Simulation summary

GGA-PBEsol run on LaLuO3 in P3m1 finished: mean atomic volume = 14 A^3/atom
GGA-PBEsol run on V5B6 in Cmmm, Mn_{V} defect (site 2 of 3), on 1 of 20 sublattice sites finished: substitutional energy = 1.0 eV